{"compound": "orthorhombic Mg8PSe7", "space_group": "Imma", "system": "middle dopant pair", "method": "HSE06", "d_min(P–P) [angstrom]": 5.144}
{"compound": "monoclinic Ti5Zr3PN7", "space_group": "C2", "system": "distant pair", "method": "r2SCAN", "d_min(P–P) [angstrom]": 5.348}